Computed values

We ran r2SCAN+U on Ba6Cr5VO24 (P21/m) and found that its enthalpy of formation is -2.50 eV/atom.
When HoCoC2 (Amm2) is calculated with DFT (r2SCAN), the enthalpy of formation is -0.41 eV/atom.
We ran DFT (r2SCAN) on Tb2MgNi9Ga3B3 (R-3m) and found that its enthalpy of formation is -0.53 eV/atom.
We ran DFT (r2SCAN) on Sr2InRuO6 (P21/c) and found that its enthalpy of formation is -2.22 eV/atom.
When Si2H2S3 (Pnma) is calculated with HSE06+D3, the enthalpy of formation is -0.46 eV/atom.
We ran r2SCAN+rVV10 on chalcopyrite CuBSe2 and found that its enthalpy of formation is -0.19 eV/atom.
We ran r2SCAN+rVV10 on Sc4GeS2 (Cmcm) and found that its enthalpy of formation is -1.56 eV/atom.
When Ir3AuBi8 (R-3) is calculated with r2SCAN+rVV10, the enthalpy of formation is 0.01 eV/atom.
We ran DFT (r2SCAN) on TlSc3O6 (Ia-3) and found that its enthalpy of formation is -3.03 eV/atom.
When Nd5GaGe2O13 (P21/m) is calculated with DFT (r2SCAN), the enthalpy of formation is -3.03 eV/atom.
When Au3TaS4 (P-43m) is calculated with DFT (r2SCAN), the enthalpy of formation is -0.39 eV/atom.
When CsY4Ge5 (Cmcm) is calculated with DFT (PBEsol), the enthalpy of formation is -0.79 eV/atom.
We ran r2SCAN+U on Al3CrO6 (R3) and found that its enthalpy of formation is -3.13 eV/atom.
When ZrTa5C6 (C2/m) is calculated with DFT (r2SCAN), the enthalpy of formation is -0.76 eV/atom.
We ran DFT (r2SCAN) on In2Zr9N9 (I4/mmm) (no spin) and found that its enthalpy of formation is -1.69 eV/atom.
We ran DFT (r2SCAN) on Cs8RaTi2O9 (P1) and found that its enthalpy of formation is -2.20 eV/atom.